1. Ta4Mn in I4/m, tetragonal, (110) surface, 10.2 Å thick film: r²SCAN+rVV10 γ_surf 3.17 J/m^2
2. InGa3Al2N6 in P31m, trigonal, (10-10) surface, 4.8 Å thick film: PBEsol γ_surf 2.14 J/m^2
3. CsVN2 in Fd-3m, neutral V vacancy, 32-atom cell: r²SCAN+rVV10 net spin magnetic moment per cell 5 Bohr magnetons, maximum spin magnetic moment on a single atom 0.463 Bohr magnetons
4. scheelite-type BaWO4 in I41/a, Rb substituting for Ba, 1 in 4: PBEsol net spin magnetic moment per cell 1 Bohr magnetons, maximum spin magnetic moment on a single atom 0.078 Bohr magnetons
5. YScAlInN4 in P2/m, monoclinic, neutral Sc-on-Al antisite (Sc_Al), 32-atom supercell, elemental reference states: MACE-MPA-0+D3(BJ) (machine-learned potential) E_f -1.79 eV
6. ScGe2Sb3Te8 in Cm, monoclinic, 2D sheet, 2 layers thick: r²SCAN+rVV10 average distance from each atom to its closest neighbor 2.918 Å, thickness excluding van der Waals radii 24.70 Å, average layer spacing d_avg 13.88 Å
7. SrBe2N2 in I4/mcm, tetragonal, (100) surface, 5.6 Å thick film: HSE06 γ_surf 2.09 J/m^2
8. bismuth(III) fluoride in P-3c1, trigonal, (0001) surface, 7.2 Å thick film: HSE06 average distance from each atom to its closest neighbor 2.325 Å, film thickness (nucleus to nucleus) 5.841 Å, shortest nearest-neighbor distance 2.289 Å
9. Ti2VPd9 in P4/mmm, neutral Pd vacancy (site 4 of 4), 48-atom cell: r²SCAN+rVV10 DOS within ~0.4 eV of EF 0.433 states/eV per atom, spin polarization near the Fermi level 42.82 %, net spin magnetic moment per cell 6.927 Bohr magnetons, maximum spin magnetic moment on a single atom 2.001 Bohr magnetons
10. Y17SbB36 in R-3m, rhombohedral: r²SCAN+SOC DOS within ~0.4 eV of EF 0.265 states/eV per atom
11. BaMgPdZn in R3m, neutral Ba vacancy, 32-atom cell: PBEsol DOS within ~0.4 eV of EF 0.525 states/eV per atom
12. VZnGa2, thin film exposing the (100) face, around 9 Å in thickness: HSE06 net spin moment 0.45 μ_B/atom
13. FePd3Cu in Cmcm, orthorhombic, (001) surface, 7.7 Å thick film: r2SCAN net spin moment 0.87 μ_B/atom
14. Ti10Sn7 in P-31m, trigonal: PET-OMAD-S (machine-learned potential) (remark: without LO-TO splitting) top zone-centre optical mode 297 1/cm
15. RuIr in I41/amd, tetragonal, Ni-for-Ir substitution (Ni_Ir), 1 out of 16: r2SCAN (remark: doubtful) substitution energy E_sub 0.50 eV
16. Hf2VS4Te2 in C2/m, monoclinic: rev-vdW-DF2 mean atomic volume 24.3 Å^3/atom